Calculated properties

F/AlN(0001) at θ = 0.75 F per surface Al, Cl atom (bonded to Al, and to Al of the surface; Cl-Al 2.56 Å, Cl-surface Al 2.21 Å) of intact adsorbed AlCl3, surface concentration Γ = 1.00 nm⁻²
functional: r²SCAN+rVV10
remark: the slab has an unscreened polarization field; partly dissociated, with a bond stretched by over 18%; at best metastable, as a reacted form is lower; a bond of the surface opens
Δz above the uppermost heavy atom of the adsorbate-free surface: 0.5 Å